With r2SCAN + harmonic transition-state theory, we obtain for oxygen atom at a regular site near the amorphous HfO2/amorphous InGa3Zn2O8 interface (2.0 Å into the amorphous HfO2 from interface 1, total charge +1, reaction: O-H → H on another O, sought towards the channel's middle) (remark: one path at one site in one model; the products have a lower arrangement; only H's modes are counted; no tunnelling; not checked against measurements) a factor by which the reverse reaction is faster with hydrogen than with deuterium at 125 °C of 3.7 and a factor by which the reverse reaction is faster with hydrogen than with deuterium at 400 °C of 2.4. With r2SCAN+rVV10, we obtain for a polar o-phase (Pca21) ZrO2 (111) film with 6 layers of metal ions and vacuum on both sides (c as the polar axis, negative surface decorated with H⁺ and positive surface with OH⁻, 2 of each per 1×2 cell of area 92 Å²) (remark: not checked against measurements) a specific surface energy (mean of both faces, relative to the crystal and free H2O at 0 K) of 1.17 J/m², an E_form from bulk monoclinic P21/c and free molecular H2O at 0 K of 312.2 meV per cation, a bulk energy of the parent phase with respect to monoclinic P21/c bulk of 34.8 meV per cation and a H2O uptake energy of the bare film, normalised to the number of charge pairs placed on its faces (negative if favourable) of -2.589 eV. With r2SCAN + transition-state theory with a kT/h prefactor, we obtain for silicon dangling bond with two Si neighbors and one O neighbor, near the interface between Si(001) and HfSiO4 (0.6 Å into the Si from interface 2, the lower (001) face of Si against HfSiO4, total charge +1, reaction: Si-H + H in a bond of the channel → bare Si + H2) (remark: one path at one site in one model; the same calculation in HSE06 missed its lab check) a log10 of the forward rate constant (s⁻¹) from the ZPE-corrected barrier at 125 °C of -4.2, a log10 of the forward rate constant (s⁻¹) from the ZPE-corrected barrier at 400 °C of 3.0, a decadic logarithm of the ZPVE-corrected rate constant of the reverse reaction in s⁻¹ at 125 °C of 4.6 and a decadic logarithm of the ZPVE-corrected rate constant of the reverse reaction in s⁻¹ at 400 °C of 8.2. Calculations on the gas-phase dissociative electron attachment e⁻ + Nb(NtBu)(NEt2)3 → Nb(NtBu)(NEt2)2⁻ + NEt2 with B2GP-PLYP-D3(BJ)//ωB97X-D3(BJ) (remark: not checked against measurements) yield a reaction threshold energy from thermochemistry at 0 K of 3.35 eV.